Computed values

a mean-field microkinetic model on r2SCAN+rVV10//rev-vdW-DF2 (worse than guessing on published processes) predicts that thermal ALD of Mo on Mo(321) from MoO2Br2, then N2H4 (doses: 10 Pa for 2 s then 100 Pa for 10 s, with 5 s purges) (remark: this model missed its lab check; every site acts as a step edge in the model; saturation is unsure, as dense layers rebuild the surface; no growth of Mo, with solid MoO2 favoured; that may be false, as this functional puts deposition too far uphill) has a net Mo growth per cycle (300 °C) of 0.00 atoms/nm² and a net Mo growth per cycle (400 °C) of 0.00 atoms/nm².

a mean-field microkinetic model on rev-vdW-DF2 (worse than guessing on published processes) predicts that the MoSi2 film grown by thermal ALD from sequential Mo(CO)6 and Si2H6 exposures, in that order, on Si-terminated tetragonal-phase MoSi2(112) (doses: 10 Pa for 2 s then 100 Pa for 10 s, with 5 s purges) (remark: this model missed its lab check; the model has no sink for the precursor's carbon, so any that stays limits growth; saturation is unsure, as dense layers rebuild the surface; no growth of MoSi2; that may be false, as this functional puts deposition too far uphill) has a net Mo growth per cycle (400 °C) of 0.0076 atoms/nm² and a net Si growth per cycle (400 °C) of 0.015 atoms/nm².

a mean-field microkinetic model on rev-vdW-DF2 (worse than guessing on published processes) gives the thermal ALD recipe for Mo3Si on silicon-terminated Mo3Si(110) with the dosing order Mo(N(CH3)2)4–Si2Cl6–H2 (doses: 10 Pa for 2 s then 100 Pa for 10 s then 100 Pa for 10 s, with 5 s purges) (remark: this model missed its lab check; growth from the precursor alone may be false; the model has no sink for the precursor's carbon, so any that stays limits growth; saturation is unsure, as dense layers rebuild the surface; self-limited growth, off the film's composition; the precursor alone deposits more if its residues can form a compound) a net Mo growth per cycle (200 °C) of 22 atoms/nm², a net Si growth per cycle (200 °C) of 2.5 atoms/nm², a net Mo growth per cycle (400 °C) of 5.4 atoms/nm² and a net Si growth per cycle (400 °C) of 9.4 atoms/nm².